Computed values

| crystal | functional | remark | result |
|---|---|---|---|
| InxGa1−xAs (x = 0.4375)/In0.0625Al0.375Ga0.5625As heterojunction grown on In0.375Al0.625As(001) | HSE06+SOC | - | conduction-band offset (In0.0625Al0.375Ga0.5625As minus In0.4375Ga0.5625As) 0.541 eV; valence-band offset (In0.4375Ga0.5625As minus In0.0625Al0.375Ga0.5625As) 0.114 eV; computed band gap of In0.4375Ga0.5625As 0.719 eV; computed band gap of In0.0625Al0.375Ga0.5625As 1.37 eV |
| PtSi on a GaSb(100) substrate | r2SCAN with HSE06 band edges | this method failed a lab check: a barrier's change between two contacts on one III–V crystal; this method failed a lab check: a barrier's change between two nitrides or other such compounds on Si or Ge | barrier height ΦBn 0.350 eV; barrier height ΦBp 0.188 eV |